Simulation summary

PBEsol on HSE06 geometries predicts that $\mathrm{Al_{Hf}}$–$\mathrm{H_{i}}$ in HfO$_{2}$ (space group Pca2$_{1}$) (charge +1, spin 1/2, about C1 symmetry, nucleus: Hf with 7 O at 2.05 to 2.26 Å, 2.13 Å from the atom with the most spin) (remark: a lower, rearranged state exists; the electron may be partly the host's own; the isotropic part lacks core polarization) has an isotropic hyperfine coupling constant of ¹⁷⁷Hf of -10.7 MHz and a ¹⁷⁷Hf anisotropic hyperfine parameter b (A∥ = a + 2b) of -0.14 MHz.

RPBE//rev-vdW-DF2 predicts that the reaction Al(CH3)2Cl* → Al(CH3)2* + Cl* on Al-terminated RuAl(100) precovered with 16.7 O per nm² (1.07 nm² cell) (remark: the layer has a lower arrangement that the search missed; the surface itself rearranges; counts from the reactant's rearranged layer; it binds differently on the clean surface) has a TS energy shift, covered minus clean surface, gas-referenced of -0.87 eV.

DFT-PBEsol gives antimony atoms randomly occupying aluminum lattice sites in Al$_{3}$Sc (space group Pm-3m) (2.9 per 100 lattice sites, or 4% of the Al sites) a N(E$_{F}$) of 0.37 states/(eV atom).

DFT-r2SCAN predicts that the $\mathrm{Rh_{i}}$ defect in 4H-CSi (4H polytype, charge -1, atom: Si with 4 C at 1.86 to 2.00 Å and 1 Rh at 2.29 Å, 2.3 Å from the defect) has a net Bader charge on Si in the ground state of 2.65 e and a Δq$_{Bader}$(Si) relative to the pristine bulk of -0.08 e.

r2SCAN + defect scattering theory gives interstitial W next to a vacancy of Ni in Ni2Al3 (space group P-3m1) (in a hole beside the vacant site) (remark: not checked against measurements) an isotropic average of the dilute-limit defect resistivity per at.% of 52.9 μΩ cm per at.%, an a-axis residual resistivity per atomic percent in the dilute limit of 41.7 μΩ cm per at.% and a c-axis residual resistivity per atomic percent in the dilute limit of 75.3 μΩ cm per at.%.

DFT-r2SCAN predicts that Ca-substituted polar orthorhombic HfO$_{2}$ with Ca on 6.25% of cation sites and 3.12% of the O sites vacant to compensate it ((111) film at -2% biaxial strain, one quasi-random Hf30Ca2O62 cell, uniform polarization reversal through the tetragonal structure) (remark: the same calculation in r2SCAN+rVV10 missed its lab check; the tetragonal structure is distorted; real films switch at far lower fields) has an E$_{c}$ (intrinsic, max. path slope, forward) of 9.6 MV/cm and an intrinsic E$_{c}$ from the steepest slope of the path (backward) of 14.7 MV/cm.

ωB97M-V without VV10//ωB97X-D3(BJ) gives gaseous WHEt5 (name: pentaethylhydridotungsten) (remark: not checked against measurements) a mean static electronic polarizability volume α′ of 26.6 Å³.

DFT-r2SCAN gives Cu on Ir's site in IrSi (space group Pnma) (remark: not checked against measurements) a heat of solution of copper (references: bulk Cu and bulk Ir) of 0.81 eV.

RPBE on rescaled r2SCAN geometries predicts that one B atom captured by the Co monovacancy in CoSi (space group P2$_{1}$3) (B next to 3 Co and 4 Si) (remark: not checked against measurements) has an E$_{b}$ of interstitial B to the vacancy (no ZPE, E$_{b}$ > 0 for attraction) of 0.40 eV and a B–vacancy binding energy (relative to interstitial B, positive for attraction, with r2SCAN ZPE correction) of 0.45 eV.

DFT-r2SCAN predicts that AlAs (F-43m) with 6.25% of the As atoms replaced by S (1.4×10²¹ cm⁻³) (periodic array of neutral dopants, at the undoped r2SCAN lattice) (remark: the same calculation in HSE06 missed its lab check) has a spin-orbit correction to the optical effective mass m*$_{opt}$ in a rigid-band model of the pristine host at equal electron density of 0.0 %.

r2SCAN on r2SCAN+rVV10 geometries gives a C atom (bonded to 2 H, O and C) of intact adsorbed EtOH on clean Pd(111) surface (coverage 0.95 per nm²) a net Bader charge of the carbon atom in the ground state of 0.48 e, a final-state partial charge on C from Bader analysis, including the charge of the core hole of -0.61 e and an increase in the adsorbate's Bader electron population with the core hole (an overestimate of the charge transfer) of 0.35.

PBEsol on r2SCAN geometries gives vacancy-assisted Zr migration in Mo$_{3}$Si (space group Pm-3n) (on Mo's site, paired with a vacancy of Mo, rich limits set by the pure elements or spontaneous vacancies, ignoring other compounds) (remark: the same calculation in r2SCAN missed its lab check; diffusion in real samples may be far faster) an activation energy of diffusion with equilibrium vacancies, Mo-rich of 5.36 eV and an activation energy of diffusion with equilibrium vacancies, Si-rich of 4.87 eV.